Formula, Space group, Functional, Result
In5P3Te3, Pmm2, r²SCAN+rVV10, "electrons per atom (filled shells, In 5s) 1.1; band centre from the Fermi level (filled shells, In 5s) -7.01 eV; electrons per atom (filled shells, In 5p) 1.7; electrons per atom (filled shells, P 3p) 3.8; band centre from the Fermi level (filled shells, P 3p) -3.82 eV; electrons per atom (filled shells, Te 5s) 1.7"
Ta4NbB6, "Cmmm, orthorhombic", DFT-r2SCAN, "electrons per atom (filled shells, Ta 5d) 3.9; band centre from the Fermi level (filled shells, Ta 5d) -3.67 eV; electrons per atom (filled shells, Nb 4d) 4.1; band centre from the Fermi level (filled shells, Nb 4d) -4.43 eV; electrons per atom (filled shells, B 2p) 2.5; band centre from the Fermi level (filled shells, B 2p) -5.38 eV"
Ba3FeSn2O9, P-3m1, r²SCAN+U, "electrons per atom (filled shells, Sn 5p) 0.9; band centre from the Fermi level (filled shells, Sn 5p) -4.15 eV; electrons per atom (filled shells, O 2p) 5.2; band centre from the Fermi level (filled shells, O 2p) -1.97 eV"
RbAg2Br6, "C2/m, monoclinic", r²SCAN+rVV10, "electrons per atom (filled shells, Rb 4p) 6.0; band centre from the Fermi level (filled shells, Rb 4p) -10.06 eV; electrons per atom (filled shells, Ag 4d) 9.7; band centre from the Fermi level (filled shells, Ag 4d) -3.45 eV; electrons per atom (filled shells, Br 4p) 5.3; band centre from the Fermi level (filled shells, Br 4p) -2.63 eV"
Ti4SnSe8, "R-3m, rhombohedral", DFT-r2SCAN, "electrons per atom (filled shells, Ti 3d) 2.7; band centre from the Fermi level (filled shells, Ti 3d) -2.95 eV; electrons per atom (filled shells, Sn 5s) 1.8; band centre from the Fermi level (filled shells, Sn 5s) -6.53 eV; electrons per atom (filled shells, Sn 5p) 1.6; electrons per atom (filled shells, Se 4p) 4.6"
Sc12C5N, "C2/m, monoclinic", DFT-r2SCAN, "electrons per atom (filled shells, Sc 3d) 1.7; band centre from the Fermi level (filled shells, Sc 3d) -1.92 eV; electrons per atom (filled shells, C 2p) 3.5; band centre from the Fermi level (filled shells, C 2p) -2.38 eV; electrons per atom (filled shells, N 2p) 4.3; band centre from the Fermi level (filled shells, N 2p) -3.94 eV"
BaCoZnGa2, "P4/mmm, tetragonal", DFT-r2SCAN, "electrons per atom (filled shells, Ga 4s) 1.4; band centre from the Fermi level (filled shells, Ga 4s) -6.20 eV; electrons per atom (filled shells, Ga 4p) 2.5; band centre from the Fermi level (filled shells, Ga 4p) -2.67 eV"
EuCuScS3, Cmcm, DFT-r2SCAN, "electrons per atom (filled shells, S 3p) 4.8; band centre from the valence band top (filled shells, S 3p) -4.32 eV"